Simulation summary

compound, symmetry, theory, "optical dielectric constant (real part, 633 nm)", imaginary permittivity ε″ at 633 nm
yttrium cobalt arsenide YCo2As2, P4/nmm, r2SCAN meta-GGA, 3.1, 16
Mg-Cu-Au compound Mg4CuAu3, R-3m, r2SCAN meta-GGA, -30, 15
L10 PdZn, P4/mmm, r2SCAN meta-GGA, -6.6, 8.5
Sr4AgIn12, Im-3m, r2SCAN meta-GGA, -19, 16
titanium iron arsenide TiFeAs, P4/nmm, r2SCAN meta-GGA, -3.1, 24
calcium palladium antimonide Ca2Pd2Sb, C2/c, r2SCAN meta-GGA, 0.88, 16
thulium nickel phosphide TmNi4P2, P4_2/mnm, r2SCAN meta-GGA, -3.6, 14
barium magnesium germanide Ba3Mg4Ge4, Immm, r2SCAN meta-GGA, 18, 21
Y-Mg-Ga compound Y6Mg5Ga, Cmmm, r2SCAN meta-GGA, -2.1, 19
MgMoB4, P6/mmm, r2SCAN meta-GGA, -3.1, 14
Ba-Ag-Sn compound BaAg3Sn, Imma, r2SCAN meta-GGA, -5.8, 13
Ca-Ni-In compound Ca2Ni2In, C2/c, r2SCAN meta-GGA, -7.3, 16
La-Ni-In compound La3Ni2In3, C2/m, r2SCAN meta-GGA, -1.6, 21
Ca-Cu-Ag compound CaCu10Ag, Pmmm, r2SCAN meta-GGA, -11, 14
Rh-Pt-Zn compound RhPt2Zn5, I4/mmm, r2SCAN meta-GGA, -7.5, 15
Zr-Rh-Al compound Zr2Rh2Al, Immm, r2SCAN meta-GGA, -0.56, 16